First-principles data

Calculations on C on Si's site next to interstitial C in diamond cubic Si in Fd-3m (charge 0, D2d symmetry, local vibrational mode: the 2nd highest of 3, 2-fold degenerate) with PBEsol at r2SCAN's lattice (remark: the ground state's spin is unsure) yield a harmonic wavenumber for a supercell of 64 lattice sites with single-k-point sampling of 744 cm-1.
Calculations on the band of the scissor of NH2 bonded to Hf and Si (mixed with the scissor of NH2 bonded to Si; 2 modes per cell) at the reacting site after the step N-H* + HfCl4 → N-HfCl3* + HCl on NH2-functionalized (101) face of α-cristobalite SiO2 (4.9 groups/nm²) (cell area 1.6 nm²) with HSE06-D3(BJ) (remark: such values missed their lab check in r2SCAN+rVV10; one of several forms of this termination; the product may have lower forms) yield an intensity-weighted band center in the harmonic approximation of 1573 cm-1.